Computed values

Formula; Symmetry; System; Functional; on-site spring constant k_min of rhodium in the most compliant direction [eV/Å²]; on-site IFC of Rh (intermediate axis) [eV/Å²]; on-site IFC of Rh (stiffest axis) [eV/Å²]
indium gallium zinc oxide; R3m, rhombohedral; rhodium-on-indium substitution, ordered structure, neutral charge state; r2SCAN; 26.8; 30.6; 30.6